We ran DFT (PBEsol) on NiAs-type CuSn in P6_3/mmc, no. 194 and found that its length of lattice vector a is 4.123 Å and its cell length c is 4.967 Å. Experimentally, CuSn (P63/mmc) has a = 4.198, c = 5.096 Å (NiAs type).
We ran DFT (PBEsol) on Pb substituting for Tl in KTlCr2F6 in Fm-3m (1 in 4) and found that its length of lattice vector a is 8.311 Å, its mean distance between the dopant and its 12 nearest neighbours is 2.794 Å and its volume change per atom is 0.874 %.
When La substituting for Zr in ZrO2 in Ccce (under +1.5% of biaxial strain in the (110) plane, 1 in 8) is calculated with DFT (PBE), the length of lattice vector a is 5.214 Å, the length of lattice vector b is 5.200 Å, the cell length c is 5.359 Å, the mean distance between the dopant and its 4 nearest neighbours is 2.404 Å and the volume change per atom is 2.464 %.
When orthorhombic Mg3SSe2 in Imm2, no. 44 is calculated with DFT (PBEsol), the length of lattice vector a is 4.129 Å, the length of lattice vector b is 12.40 Å and the cell length c is 5.833 Å.
We ran DFT (PBEsol) on trigonal AgAu2 in P-3m1, no. 164 and found that its length of lattice vector a is 2.880 Å and its cell length c is 7.031 Å.
We ran DFT (PBE) on O-site H (H_O) (site 4 of 4) in monoclinic SnTiHf2O8 in P2, no. 3 (substituted fraction x = 1/32) and found that its length of lattice vector a is 5.585 Å, its length of lattice vector b is 5.586 Å, its cell length c is 5.958 Å, its mean distance between the dopant and its 3 nearest neighbours is 2.184 Å and its volume change per atom is 0.504 %.
When a two-dimensional (2D) nanosheet of indium monotelluride is calculated with DFT (PBEsol), the length of lattice vector a is 4.268 Å, the mean nearest-neighbour (NN) spacing is 2.795 Å, the vertical distance between the top and bottom atoms is 5.544 Å and the mean separation ⟨d⟩ between tellurium and its 3 closest neighbors is 2.830 Å.
We ran DFT (PBE) on tetragonal CoIrYSi2 in I-4m2, no. 119 and found that its length of lattice vector a is 3.975 Å and its cell length c is 9.953 Å.
When Sb-site Mg (Mg_Sb) (site 2 of 2) in trigonal Bi2PbSb2Te7 in P3m1, no. 156 (substituted fraction x = 1/6) is calculated with PBE+D3(BJ), the length of lattice vector a is 4.341 Å, the cell length c is 23.58 Å, the mean distance between the dopant and its 6 nearest neighbours is 2.977 Å and the volume change per atom is -0.977 %.
When Mg-site Cu (Cu_Mg) in rhombohedral MgCaS2 in R-3m, no. 166 (substituted fraction x = 1/7) is calculated with DFT (PBEsol), the length of lattice vector a is 3.818 Å, the cell length c is 18.60 Å, the mean distance between the dopant and its 6 nearest neighbours is 2.574 Å and the volume change per atom is -1.115 %.
When semi-Heusler copper manganese antimonide is calculated with DFT (PBEsol) (remark: not the ground state), the length of lattice vector a is 5.973 Å. As measured, it has a = 6.1 Å (C1_b (half-Heusler)).
When a two-dimensional (2D) nanosheet of Nb2CS2 is calculated with r2SCAN meta-GGA, the length of lattice vector a is 3.289 Å, the length of lattice vector b is 5.692 Å, the mean nearest-neighbour (NN) spacing is 2.339 Å, the vertical distance between the top and bottom atoms is 5.614 Å and the mean separation ⟨d⟩ between niobium and its 6 closest neighbors is 2.367 Å.
When S-site As (As_S) in rhombohedral InAgSSe in R3m, no. 160 (substituted fraction x = 1/7) is calculated with DFT (PBEsol), the length of lattice vector a is 3.867 Å, the cell length c is 19.01 Å, the mean distance between the dopant and its 6 nearest neighbours is 2.716 Å and the volume change per atom is 0.574 %.
We ran DFT (PBE) on CuPt-type AlInP2 and found that its length of lattice vector a is 4.048 Å and its cell length c is 19.87 Å.
When orthorhombic Mo2SeTe3 in Pmm2, no. 25 is calculated with rev-vdW-DF2, the length of lattice vector a is 3.476 Å, the length of lattice vector b is 13.88 Å and the cell length c is 6.016 Å.
When hexagonal ZrHf in P-6m2, no. 187 is calculated with DFT (PBEsol), the length of lattice vector a is 3.169 Å, the cell length c is 5.069 Å, the density ρ is 10.16 g/cm^3, the mean nearest-neighbour (NN) spacing is 3.126 Å and the shortest interatomic contact is 3.126 Å.